Calculated properties

With HSE06, we obtain for the neutral Sc_Zn defect in Ag2 Sc1 Zn1 [#99] (32-atom cell, from the pure elements) (remark: doubtful: it includes the strain energy of another functional's geometry) an E_f of 0.41 eV.